## RbLiWS<sub>4</sub> (rubidium lithium tungsten sulfide) in P2<sub>1</sub>/m
r2SCAN+rVV10 results
mean Bader charge (Rb): 0.86 e
mean Bader charge (Li): 0.89 e
mean Bader charge (W): 1.80 e
mean Bader charge (S): -0.89 e

## Ti-Pt compound Ti<sub>5</sub>Pt<sub>3</sub> in P6<sub>3</sub>/mcm
DFT-r2SCAN results
mean Bader charge (Ti): 1.34 e
mean Bader charge (Pt): -2.24 e

## Ba-Au-Al compound Ba<sub>3</sub>Au<sub>3</sub>Al in C2/m
DFT-r2SCAN results
mean Bader charge (Ba): 1.20 e
mean Bader charge (Au): -1.59 e
mean Bader charge (Al): 1.18 e

## C2H2BF3IN in P21/c
r2SCAN+rVV10 results
mean Bader charge (C): 0.50 e
mean Bader charge (H): 0.19 e
mean Bader charge (B): 2.50 e
mean Bader charge (N): -1.53 e
mean Bader charge (I): 0.22 e
mean Bader charge (F): -0.86 e

## Rb6NbP4 in P63mc
r2SCAN+rVV10 results
mean Bader charge (Rb): 0.74 e
mean Bader charge (Nb): 1.46 e
mean Bader charge (P): -1.48 e

## Pd3AuZn6 in P21/m
DFT-r2SCAN results
mean Bader charge (Pd): -0.53 e
mean Bader charge (Au): -0.68 e
mean Bader charge (Zn): 0.38 e

## ScGaS<sub>3</sub> (scandium gallium sulfide) in Pnma
DFT-r2SCAN results
mean Bader charge (Sc): 1.88 e
mean Bader charge (Ga): 1.30 e
mean Bader charge (S): -1.06 e

## Ti<sub>2</sub>CrIr<sub>2</sub>AuAl<sub>2</sub> in P-4m2
DFT-r2SCAN results
mean Bader charge (Ti): 1.44 e
mean Bader charge (Cr): -0.01 e
mean Bader charge (Ir): -2.61 e
mean Bader charge (Au): -1.34 e
mean Bader charge (Al): 1.84 e

## Na<sub>3</sub>CaMg<sub>3</sub>AlF<sub>14</sub> in R-3m
DFT-r2SCAN results
mean Bader charge (Na): 0.91 e
mean Bader charge (Ca): 1.70 e
mean Bader charge (Mg): 1.79 e
mean Bader charge (Al): 2.64 e
mean Bader charge (F): -0.89 e

## CsNa2Pb2Br7 in I4/mmm
r2SCAN+rVV10 results
mean Bader charge (Cs): 0.89 e
mean Bader charge (Na): 0.88 e
mean Bader charge (Pb): 1.18 e
mean Bader charge (Br): -0.72 e

## YFe2B6 in Immm
DFT-r2SCAN results
mean Bader charge (Y): 1.75 e
mean Bader charge (Fe): 0.50 e
mean Bader charge (B): -0.46 e

## Mg-Ni-Al compound Mg<sub>2</sub>Ni<sub>2</sub>Al<sub>3</sub> in C2/m
DFT-r2SCAN results
mean Bader charge (Mg): 1.57 e
mean Bader charge (Ni): -3.14 e
mean Bader charge (Al): 1.05 e

## Ir<sub>2</sub>PtB<sub>2</sub> (iridium platinum boride) in I4/mmm
DFT-r2SCAN results
mean Bader charge (Ir): -0.31 e
mean Bader charge (Pt): -0.32 e
mean Bader charge (B): 0.47 e

## Ca<sub>2</sub>Ga<sub>3</sub>Si (calcium gallium silicide) in Pmm2
DFT-r2SCAN results
mean Bader charge (Ca): 1.40 e
mean Bader charge (Ga): -0.62 e
mean Bader charge (Si): -0.93 e

## Co-Ni-Ru compound CoNi<sub>4</sub>Ru in C2/m
DFT-r2SCAN results
mean Bader charge (Co): 0.23 e
mean Bader charge (Ni): -0.03 e
mean Bader charge (Ru): -0.12 e

## C6H4BF3O2 in P-1
r2SCAN+rVV10 results
mean Bader charge (C): 0.19 e
mean Bader charge (H): 0.37 e
mean Bader charge (B): 2.31 e
mean Bader charge (O): -1.44 e
mean Bader charge (F): -0.68 e